Cl$_{2}$ on clean Co(0001), coverage 1.19 per nm², reacted: split into 2 × Cl (on Co), 1 Cl-Cl bond opened / RPBE (remark: the same calculation in r2SCAN+rVV10 missed its lab check) / ΔE$_{ads}$, reactive, from the gas phase (exothermic < 0) -3.86 eV
In$_{4}$AsP$_{3}$ in P$\bar{4}$3m, B$_{i}$, an ordered alloy / DD-RSH-CAM (remark: a charge may not be stable; a lower state may be missing; this method missed its lab check) / trap level E$_{t}$ − E$_{v}$ (+3/+1) 0.30 eV / trap depth E$_{c}$ − E$_{t}$ (+3/+1) 0.88 eV
Si3N4, recoiling Si atom, β-Si3N4 structure, bonded to 4 N, 182-atom cell at 0 K, kicked along [-0.11 -0.13 0.24 1], 23° from pointing at a bonded neighbour, on a line that passes 0.7 Å from the N atom 1.6 Å ahead / r2SCAN molecular dynamics (remark: not checked against measurements) / stored energy of the relaxed damage for a recoil energy of 56.3 eV 10.37 eV / stored energy of the relaxed damage for a recoil energy of 61.6 eV 10.20 eV
amorphous WO$_{3}$ slab with a surface OH density of 4.1 per nm², modeling the native oxide on tungsten, reaction C4H9S* + H2 → BuSH + H* at a full inhibitor layer of butanethiol (bound by BuSH + OH* → C4H9S* + H2O; 4.1 per nm²), 1.46 nm² cell / optB88-vdW//r2SCAN+rVV10 (remark: r2SCAN+rVV10 missed its lab check on layers' densities and losses; one patch of a glass that a learned potential made) / apparent activation energy relative to the separated reactants 1.45 eV / maximum activation energy from any minimum along the reaction path 1.46 eV / adsorbed-product state energy with respect to the isolated reactants 0.81 eV / reaction energy between isolated reactants and isolated products 1.53 eV / desorption energy E$_{des}$ of the gas-phase product 0.72 eV